Calculated properties

[DFT (r2SCAN)] initially bare Ge(100), with buckled dimers (p(2×2)), then modified (added HF: 4.7 per nm²), recoil ejection of F from the surface, kick along the outward normal to the F atom, which has 1 F-Ge bond to the surface and is outermost, 1.28 nm² cell at 0 K (remark: Bader's method divides the host's own bonds unreliably): mean Bader charge ⟨q_Ge⟩ of its bonding partners before the recoil = 1.25 e